{"formula": "amorphous SiO2 with 4.1 OH per nm²", "case": "reaction O-H* + O-GeBr3* → (O)2GeBr2* + HBr (later ligand exchange; following O-H* + GeBr4 → O-GeBr3* + HBr; the grafted Ge is bonded to one O of the surface), 1.45 nm² cell", "xc": "r²SCAN+rVV10", "remark": "one patch of a glass that a learned potential made", "highest occupied level of the slab (before the step, relative to vacuum) [eV]": -8.05, "lowest unoccupied level of the slab (before the step, relative to vacuum) [eV]": -3.80, "change in the cell's outward dipole (at the transition state, from the surface before the step) [e Å]": -0.51}
{"formula": "amorphous Si3N4 with 4.3 NH2 and 4.3 NH per nm²", "case": "reaction NH2* + H2O2 → OOH* + NH3 (surface group's replacement), 1.16 nm² cell", "xc": "r²SCAN+rVV10", "remark": "one patch of a glass that a learned potential made", "highest occupied level of the slab (before the step, relative to vacuum) [eV]": -4.51, "lowest unoccupied level of the slab (before the step, relative to vacuum) [eV]": -0.78}
{"formula": "Ge(110), with one H on each top Ge atom", "case": "etch step (*Ge)(*GeH)2Ge• + PF5(g) → (*Ge)(*GeH)2GeF + PF4(g) (the dangling bond taking F from PF5), 1.36 nm² cell", "xc": "r²SCAN+rVV10", "remark": "its k-points omit Γ, so the gap may be too wide", "highest occupied level of the slab (before the step, relative to vacuum) [eV]": -4.88, "lowest unoccupied level of the slab (before the step, relative to vacuum) [eV]": -4.07, "highest occupied level of the slab (after the step, with any gaseous product gone, relative to vacuum) [eV]": -5.18}
{"formula": "H-terminated Si(110) (one H per surface Si atom)", "case": "etch step H2O2(g) → H2O (near the surface, with no covalent bond to it) + O (on the site's own Si and its neighbour Si), with the surface's Si-Si parted (the first reaction of H2O2 near the Si-Si back bond of (*Si)(*SiH)SiF2; once the site has reacted with 1 HF), supercell cross-section 1.25 nm²", "xc": "r²SCAN+rVV10", "remark": "its k-points omit Γ, so the gap may be too wide", "highest occupied level of the slab (before the step, relative to vacuum) [eV]": -5.50, "lowest unoccupied level of the slab (before the step, relative to vacuum) [eV]": -3.45}